Computed values

r²SCAN+rVV10//rev-vdW-DF2 predicts that the reaction SiCl2N(C(CH3)(NCH3))(CH3)* → Me-amd* + SiCl2* on Sc/Si-terminated ScSi(010) (axes c < a < b) (Me-amd: N,N'-dimethylacetamidinate) (remark: the same calculation in rev-vdW-DF2 missed its lab check; the program warned about an electronic state; further bonds break past the saddle) has a reaction barrier measured from the adsorbed reactant of 0.26 eV.
optB88-vdW//rev-vdW-DF2 predicts that SiHN(C(CH3)(NCH3))(CH3)* → SiN(C(CH3)(NCH3))(CH3)* + H* on Si-terminated RhSi(011) (MnP-type, b < a < c) (remark: the same calculation in rev-vdW-DF2 missed its lab check) has a reaction barrier measured from the adsorbed reactant of 0.42 eV.
RPBE//rev-vdW-DF2 predicts that the reaction Rh(acac)(CO)2* → Rh(acac)(CO)* + CO* on Rh(111) precovered with 5.1 O per nm² (1.57 nm² cell, acac: acetylacetonate) (remark: the reactant is unbound in this method, so this means little) has a reaction barrier measured from the adsorbed reactant of 0.46 eV.
optB88-vdW//rev-vdW-DF2 predicts that the decomposition of surface-bound CCHOH to surface-bound CCHO and hydrogen adatom on Ru(0001) (remark: the same calculation in rev-vdW-DF2 missed its lab check) has a reaction barrier measured from the adsorbed reactant of 0.74 eV.
rev-vdW-DF2 gives the reaction MoCl5* → MoCl4* + Cl* on Si-terminated tetragonal MoSi2(112) (remark: this method missed its lab check) a reaction barrier measured from the adsorbed reactant of 0.09 eV and an E_TS relative to the gas-phase reactant of -3.40 eV.
optB88-vdW//rev-vdW-DF2 predicts that the reaction Nb(N(CH3)2)5* → Nb(CH3NCH2)(N(CH3)2)4* + H* on Si-terminated NbSi2(10-12) (remark: the same calculation in rev-vdW-DF2 missed its lab check) has a reaction barrier measured from the adsorbed reactant of 0.35 eV and an E_TS relative to the gas-phase reactant of -0.83 eV.
RPBE//rev-vdW-DF2 gives the decomposition of surface-bound WO2F to surface-bound WO2 and fluorine adatom on W(110) a reaction barrier measured from the adsorbed reactant of 1.36 eV.
optB88-vdW//rev-vdW-DF2 gives the reaction Co(EtCp)* → Co(cyclo[C(CHCH3)CHCHCHCH])* + H* on Co(0001) (remark: the same calculation in rev-vdW-DF2 missed its lab check; the barrier may be too low, as DFT didn't follow the whole path) a reaction barrier measured from the adsorbed reactant of 1.08 eV.
r²SCAN+rVV10//rev-vdW-DF2 predicts that the fragmentation of adsorbed CH2OH into CH2 and OH adspecies on Si-terminated t-WSi2(112) (remark: the same calculation in rev-vdW-DF2 missed its lab check) has a reaction barrier measured from the adsorbed reactant of 0.90 eV.
optB88-vdW//rev-vdW-DF2 gives the reaction MoHCp2* → MoH(Cp)* + (Cp)* on Si-terminated Mo3Si(110) (remark: the same calculation in rev-vdW-DF2 missed its lab check) a reaction barrier measured from the adsorbed reactant of 0.23 eV.
RPBE//rev-vdW-DF2 gives the reaction Ir(CH2CHCH2)(CO)2* → Ir(CO)2* + CH2CHCH2* on Si-terminated IrSi(011) (axes b < a < c) (remark: the top lies below the separated reactants or products) a reaction barrier measured from the adsorbed reactant of -0.03 eV.
optB88-vdW//rev-vdW-DF2 predicts that cleavage of hydrogen from surface-bound CH3C, with CH2C and H both staying adsorbed, on θ-CuAl2(001) terminated by aluminum (remark: the same calculation in rev-vdW-DF2 missed its lab check; the surface itself rearranges) has a reaction barrier measured from the adsorbed reactant of 1.29 eV.
rev-vdW-DF2 gives the surface reaction AlH(CH3)2_ads → AlH(CH3)_ads + CH3_ads on Al3Ta(110), Al termination (remark: this method missed its lab check) a reaction barrier measured from the adsorbed reactant of 0.51 eV and an E_TS relative to the gas-phase reactant of -1.19 eV.
rev-vdW-DF2 gives CHCHCHCHC* → CHCHC* + C2H2* on Mo(321) (remark: this method missed its lab check) a reaction barrier measured from the adsorbed reactant of 0.79 eV.
rev-vdW-DF2 gives CHOH* → CH* + OH* on Cu(111) (remark: this method missed its lab check) a reaction barrier measured from the adsorbed reactant of 0.98 eV.
rev-vdW-DF2 gives the reaction Al(CH3)3F* → Al(CH3)3* + F* on Al/Ir-terminated IrAl(110) (remark: this method missed its lab check) a reaction barrier measured from the adsorbed reactant of 1.76 eV.